{"compound": "amorphous In-Ga-Zn oxide (In:Ga:Zn = 10:1:1)", "system": "In atom (bonded to 5 O; to 6 O without the defect; 2.36 Å from the defect) at an O vacancy (charge +2; the missing O was bonded to 3 In and 1 Zn; nearest metals Zn at 2.3 Å, In at 2.3 Å, In at 2.4 Å, In at 2.7 Å and Zn at 3.1 Å)", "method": "r2SCAN", "remark": "such values missed their lab check, which had only other elements; a learned potential made the glass", "quadrupole coupling C_Q of ¹¹⁵In [MHz]": 360, "field-gradient asymmetry η": 0.89}
{"compound": "formation of the WCl⁺/NH2⁻ ion pair in electron collisions with free WCl(NH2) molecules", "method": "r2SCAN-D4//ωB97X-D3(BJ)", "remark": "not checked against measurements; a ground state's spin is unsure", "thermochemical threshold energy at 0 K [eV]": 11.53}
{"compound": "the gas-phase dissociative ionization e⁻ + As(NCO)3 → As(NCO)2 + NCO⁺ + 2 e⁻", "method": "ωB97M-V//ωB97X-D3(BJ)", "remark": "not checked against measurements", "thermochemical threshold energy at 0 K [eV]": 14.91}
{"compound": "reaction Ir(CH2CHCH2)3* + O* → Ir(CH2CHCH2)2(CH2CCH2)* + OH* on the Ir(111) surface", "method": "RPBE//rev-vdW-DF2", "remark": "this method puts whole depositions too far uphill", "reaction energy (each species adsorbed separately) [eV]": -1.53}
{"compound": "low quartz (SiO2)", "system": "potassium-carbon pair (K(i)–C(O)), charge 0, C1 symmetry, local vibrational mode: the highest of 2, in a phonon gap", "method": "r2SCAN", "share of the mode's kinetic energy (on the defect's C)": 0.75, "share of the mode's kinetic energy (on a Si 1.82 Å from the defect's C)": 0.10, "share of the mode's kinetic energy (on a Si 1.84 Å from the defect's C)": 0.07, "angle of the motion from the c axis (for the defect's C) [degrees]": 55}
{"compound": "gaseous ZrCl2(OiPr)⁻", "system": "singlet, anion of: dichloro(isopropoxo)zirconium", "method": "ωB97X-D3(BJ)", "zero-point energy [eV]": 2.714}
{"compound": "bare alpha-Al2O3 (0001)", "system": "reacted SiHMe3 (split into C2H7Si (on Al and O) and CH3 (on Al)), at a coverage of 0.73/nm²", "method": "r2SCAN on r2SCAN+rVV10 geometries", "remark": "other products may be lower", "shift of the vacuum level by the adsorbate (relative to the adsorbate-free surface) [eV]": -0.10}
{"compound": "β-Ga2O3", "system": "fluorine-carbon pair (F(O)–C(O)), charge -1, on the O site with 4 Ga at 1.87 to 2.07 Å and the O site with 3 Ga at 1.84 to 1.94 Å, atom: Ga with 1 C at 1.93 Å, 4 O at 1.96 to 2.08 Å and 1 F at 2.36 Å, 1.9 Å from the defect", "method": "HSE06 ΔSCF on r2SCAN geometries", "remark": "such values missed their lab check, which had only other elements", "core-level Ga 2p binding-energy shift (relative to the same site in the perfect crystal) [eV]": -1.01, "core-level Ga 2p binding-energy shift (relative to the mean over Ga's sites in the perfect crystal) [eV]": -1.05}
{"compound": "Zn substituting for Ga in free-standing monolayer GaS", "method": "r2SCAN+rVV10", "remark": "a lower bound, as the guest's own compounds aren't counted; not checked against measurements", "formation energy when neutral (Ga-rich, with Zn from hcp Zn) [eV]": 1.01, "formation energy when neutral (S-rich, with Zn from hcp Zn) [eV]": -0.45}
{"compound": "clean (100) surface of TiN", "system": "reaction triazole → C2H2N3* + H* (by N-H scission, on the surface's metal atoms; triazole = 1,2,4-triazole), 1.16 nm² surface unit cell", "method": "r2SCAN+rVV10", "N-H distance at the transition state (a bond that the reaction breaks) [Å]": 1.36, "lower bound on the transition state's imaginary frequency [cm-1]": 1193}
{"compound": "CH2CH(ads) → CH2C(ads) + H(ads) on RhAl(110) with mixed Al/Rh termination", "method": "RPBE//rev-vdW-DF2", "remark": "not checked against measurements", "reaction energy (each species adsorbed separately) [eV]": 0.25}
{"compound": "cubic rocksalt (B1) ZnO with 33.3% magnesium substitution on the cation sublattice", "system": "zero external stress, random alloy modelled by one Zn32Mg16O48 SQS", "method": "r2SCAN", "remark": "the same calculation in r2SCAN+rVV10 missed its lab check", "energy relative to the wurtzite phase [meV per formula unit]": 65.0}
{"compound": "amorphous 1:3:2 indium-gallium-zinc oxide", "system": "Ga atom (with a share of the trapped electrons; neighbours O at 1.89, 1.91, 2.04 and 2.10 Å; nearest metal Ga at 2.45 Å; 2.42 Å from the defect) at interstitial H (charge -1; as a hydroxyl; nearest metals Ga at 2.4 Å, Zn at 2.7 Å, Ga at 2.9 Å, In at 3.1 Å and In at 3.2 Å)", "method": "LAK on r2SCAN geometries", "remark": "such values missed their lab check; a learned potential made the glass; metals trap two of the electrons, and in HSE06 such forms are almost never as stable as charge +1; includes a lasting rearrangement of the glass", "quadrupole coupling C_Q of ⁷¹Ga [MHz]": -17.7, "field-gradient asymmetry η": 0.82}
{"compound": "a Si dangling bond (backed by two N and one O) near the interface of SiO2 on Si3N4", "system": "0.7 Å into the amorphous Si3N4 from interface 2", "method": "r2SCAN", "remark": "one site in one model; its depth differs with its charge; the same calculation in HSE06 missed its lab check", "transition level above valence band of amorphous Si3N4 (+1/0) [eV]": 1.23}
{"compound": "wet-etch reaction in which aqueous F⁻ breaks the Ge-H bond of a Ge(GeH3)2(SiH3)-H cluster modeling SiGe", "system": "1 M etchant, +3 explicit H2O, direct reaction, no adduct formed", "method": "LC-ωPBE-D3(BJ)/SMD//B3LYP-D4", "remark": "this method missed its lab check", "Gibbs energy of the reactant complex relative to the separated reactants (25 °C) [kJ/mol]": 33.9, "Gibbs energy of the transition state relative to the separated reactants (Ge-F forms, Ge-H breaks and H transfer, 25 °C) [kJ/mol]": 182.0, "Gibbs energy of the product complex relative to the separated reactants (25 °C) [kJ/mol]": 78.5}
{"compound": "Ag lattice diffusion in face-centred cubic Cu", "method": "RPBE", "remark": "the same calculation in r2SCAN missed its lab check", "activation energy including any defect formation [eV]": 1.56}
{"compound": "the reaction Al(N(CH3)2)(acac)* → Al(acac)* + N(CH3)2* on Al/Co-terminated CoAl(110)", "system": "acac: acetylacetonate", "method": "rev-vdW-DF2", "remark": "this method puts whole depositions too far uphill", "reaction energy (each species adsorbed separately) [eV]": 0.40}
{"compound": "the reaction SiCl2OCH(CH2N(CH3)2)(CH3)* → SiClOCH(CH2N(CH3)2)(CH3)* + Cl* on Ni/Si-terminated NiSi(111)", "method": "optB88-vdW//rev-vdW-DF2", "remark": "the same calculation in rev-vdW-DF2 missed its lab check", "activation barrier from the adsorbed reactant [eV]": 0.20}
{"compound": "polar Pca2₁ phase of Hf0.5Zr0.5O2 with 18.8 cat.% Ti", "system": "zero stress, single Hf13Zr13Ti6O64 SQS, single domain, axis 1 ∥ long axis, axis 3 ∥ P (fluorite reference)", "method": "LDA", "remark": "not checked against measurements; uncertain, as one strain is very soft", "piezoelectric constant d33 [pm/V]": -2.9, "piezoelectric constant d31 [pm/V]": -5.3, "piezoelectric constant d32 [pm/V]": -2.7, "piezoelectric constant d15 [pm/V]": -7.2, "piezoelectric constant d24 [pm/V]": 10.5}
{"compound": "orthorhombic MgZnO2", "space_group": "Pmc21", "system": "scandium replacing magnesium, ordered alloy, at the chemical-potential limit that minimizes the defect formation energy, μ_Sc = -4.73 eV and μ_Mg = -2.66 eV referenced to the elements", "method": "r2SCAN with HSE06 band edges + a hydrogenic model with r2SCAN's band mass", "remark": "the host itself is unstable; the chemical potentials are unsure; not checked against measurements", "formation energy with Fermi level at valence band top (charge 0) [eV]": 1.14}
{"compound": "Si(100)-2×1 surface saturated with H–Si–Si–OH dimers, all oriented the same way within a row", "system": "O atom (in CH2O2; bonded to H and C) of reacted HCOOH (inserted into a surface Si-Si bond), at a coverage of 0.85/nm²", "method": "HSE06 ΔSCF on r2SCAN+rVV10 geometries", "remark": "other products may be lower", "core-level O 1s binding energy (from the vacuum level of the adsorbate-free surface, calibrated to one measured line) [eV]": 537.45}
{"compound": "H3O⁺-mediated Ga–P bond hydrolysis in Ga(OH)2(H2O)–PH2 (GaP cluster model) in aqueous solution", "system": "reactants plus 2 explicit H2O, etchant conc. 1 M, hydrolysis route", "method": "ωB97M-V/C-PCM//B3LYP-D4", "remark": "this method missed its lab check; the change with temperature is unreliable; the metal has fewer neighbors than in many solids, so may react far more easily than its film; the metal may hold too few waters; ωB97M-V's barriers on metals are below measured ones", "log10 of the Eyring rate per bond in s⁻¹ (80 °C, 1 mol/L of etchant)": 2.1, "log10 of the Eyring rate per bond in s⁻¹ (160 °C, 1 mol/L of etchant)": 4.0}
{"compound": "an O vacancy in a stack of amorphous Al2O3 between TiN(001) electrodes", "system": "2.2 Å from the electrode's outer plane at interface 1, at a site bonded to 3 Al + 1 Ti, 8.6×10¹³ per cm²", "method": "r2SCAN", "remark": "one site in one model; includes a wider rearrangement of the stack; not checked against measurements", "formation energy at the electrode's Fermi level (against O2 molecules) [eV]": 6.75, "scavenging energy to move this site's O into the electrode (negative if favourable) (on an inner site of the electrode's N, which is pushed towards the interface or into it) [eV]": 7.45, "scavenging energy to move this site's O into the electrode (negative if favourable) (in a vacancy of N that the electrode already has) [eV]": 2.15, "energy to move this site's O to the nearer interface (negative if favourable) [eV]": 1.56}
{"compound": "Ge-doped ferromagnetic Co(0001) (one Co site substituted, 4.0 Å below the surface)", "method": "RPBE on rescaled rev-vdW-DF2 geometries", "remark": "the same calculation in rev-vdW-DF2 missed its lab check on pure metals", "substitution energy (Ge taken from solid Ge, Co returned to ferromagnetic solid Co) [eV]": -0.15}